Within r2SCAN meta-GGA, a single aluminum impurity atom in hexagonal La$_7$Pd$_3$ (space group P6$_3$mc) is found to have a heat of solution of Al on Pd's site of -0.55 eV, a heat of solution of Al on Pd's site at saturation of 0.45 eV, a change of volume by one atom of Al on Pd's site of 8.2 Å³ and a binding energy of Al on Pd's site with a vacancy of 0.10 eV.